* ordered Cd$_{0.2}$Zn$_{0.8}$S (space group I$\bar{4}$m2), +3% (110) biaxial strain, out-of-plane dimension fixed: PBE average electron effective mass 0.15 m_0
* ordered InTe$_{0.25}$Se$_{0.5}$S$_{0.25}$ (space group P3m1): SevenNet-l3i5+D3(BJ) (machine-learned potential) V/N 31 Å³ per atom